Computed values

| formula | symmetry | theory | result |
|---|---|---|---|
| monoclinic MgNa2GeO4 | #7 | GW (G₀W₀@r2SCAN) | calculated band gap 6.61 eV |
| RbLi2PuBr6 | R3 | r2SCAN+rVV10 shifted to the HSE06 gap | onset of direct absorption at 1 per μm 4.98 eV; calculated onset above band gap 1.58 eV; onset of direct absorption at 10 per μm 6.00 eV; direct absorption at 589 nm 0.00 per μm; efficiency of an ideal solar cell 0.5 μm thick by direct absorption 0.3 % |
| orthorhombic Ga2InSc6 | #71 | r²SCAN | resistivity times mean free path along worst axis 60.5 ×10⁻¹⁶ Ω m² |
| monoclinic Zn3RhY2 | #8 | r²SCAN | width of hyperbolic range 0.00 eV; mean interband ε2 from 800 to 2500 nm 49 |
| orthorhombic Zn3Hf2 | #63 | r²SCAN | states at the Fermi level per eV per atom of its element (Hf 5d) 1.24; states at the Fermi level per eV per atom of its element (Zn 3d) 0.023 |
| orthorhombic Pt5RhMg2 | #55 | r²SCAN | colour CIELAB (L*) 86; colour CIELAB (a*) 0.00; colour CIELAB (b*) 2; colour CIELAB (C*) 2 |
| rhombohedral NpMnCa2O6 | #148 | r2SCAN+U | magnetisation 0.53 T |
| Sr2Rh3PdSn4 | P-4m2 | r²SCAN | bulk modulus 95 GPa |
| tetragonal TiAg2Cs2S4 | #132 | r2SCAN+rVV10 | bulk modulus 30 GPa |
| Sc2PuCl6 | C2/m | r2SCAN+rVV10 | hole density of states mass 2.6 m_e; effective density of valence states at 300 K 1.1e+20 per cm³; distance to the next valence band of its spin 0.18 eV |
| orthorhombic NiNbB3 | #63 | r²SCAN | mean Bader basin volume (Nb) 10.9 Å³; mean Bader basin volume (Ni) 9.8 Å³; mean Bader basin volume (B) 7.8 Å³ |
| CsBe2InF8 | C2/m | r²SCAN | electrons per atom (filled shells, Cs 5p) 5.9; band centre from the valence band top (filled shells, Cs 5p) -3.79 eV; electrons per atom (filled shells, In 5s) 0.4; band centre from the valence band top (filled shells, In 5s) -5.27 eV; electrons per atom (filled shells, In 5p) 0.5; band centre from the valence band top (filled shells, In 5p) -3.53 eV |